Task: estimate the DFT-LDA result for monoclinic Al1 Br4 Cl2 Lu1 (No. 5) (remark: doubtful: it includes the strain energy of another functional's geometry).
Answer: excess enthalpy over a mechanical mixture of C2 LuAlCl$_6$ and C2 LuAlBr$_6$ 0.605 meV atom⁻¹